Simulation summary

formula & space group & functional & remark & result \\
\hline
KTaO3/BiAlxSc1−xO3 (x = 0.5) heterostructure grown on GdScO3(001) & - & a dielectric-dependent hybrid+SOC & - & VBO (first layer − the second layer) -0.419 eV; theoretical band gap of the first layer 3.80 eV; theoretical band gap of the second layer 3.50 eV \\
LiSi2N3 & #169 & r2SCAN & - & formation energy from the elements -1.26 eV/atom \\
Ta3B2(100) on a SnO2(110) substrate & - & r²SCAN+rVV10 & this method failed a lab check: work of separation & work of interfacial separation 3.17 J/m^2 \\
Fm-3m SrF2(111) on P-3m1 MgO2H2(0001) & - & r²SCAN+rVV10 & - & work of interfacial separation 0.395 J/m^2; shortest distance across the interface 1.67 Å; potential step due to the interface dipole 0.993 eV \\
GaAl3P4 & #215 & r2SCAN & - & magnetization M 0.00 Bohr magnetons per atom \\
Rh on InAs(110) & - & r2SCAN & - & specific interfacial energy 0.263 J/m^2 \\
TiW(111) [bcc (111)] on a Li3As(0001) substrate & - & r²SCAN+rVV10 & - & shortest distance across the interface 2.59 Å \\
YOF(0001)/LaTaO4(011) & - & r²SCAN+rVV10 with HSE06 band edges & - & VBO (film − the substrate) 0.00571 eV; CBO (film − the substrate) 1.67 eV \\
AlN(10-10) on a trigonal SiO2(10-10) substrate, coincidence cell 2 & - & r²SCAN+rVV10 & - & shortest distance across the interface 1.72 Å \\
GaAlTeO6 & #102 & r2SCAN & - & formation energy from the elements -2.02 eV/atom \\
Fm-3m Ag(100) on P42/mnm ZnF2(110) & - & r²SCAN+rVV10 & this method failed a lab check: work of separation & work of interfacial separation 0.633 J/m^2 \\
KI(110)/KNdTe2(10-14) & - & r²SCAN+rVV10 with HSE06 band edges & 4f levels left out & VBO (film − the substrate) -1.66 eV; CBO (film − the substrate) 1.46 eV \\
bilayer VF4 & - & r²SCAN+rVV10 & this method failed a lab check: normal stiffness & k_n 80.4 GPa/nm \\
TiO2(110) (P42/mnm) on a ScVO4(100) substrate & - & r²SCAN+rVV10 & - & work of interfacial separation 0.998 J/m^2; shortest distance across the interface 2.02 Å; potential step due to the interface dipole -0.123 eV \\
InxGa1−xAs (x = 0.4375)/AlxGa1−xAs (x = 0.0625) heterostructure grown on GaAs(001) & - & HSE06+SOC & - & CBO (second layer − the first layer) 0.391 eV; VBO (first layer − the second layer) 0.198 eV; theoretical band gap of the first layer 0.784 eV; theoretical band gap of the second layer 1.37 eV \\
NdN(100) on a LaN(100) substrate & - & r²SCAN+rVV10 & - & work of interfacial separation 1.90 J/m^2; shortest distance across the interface 2.57 Å; potential step due to the interface dipole 0.373 eV \\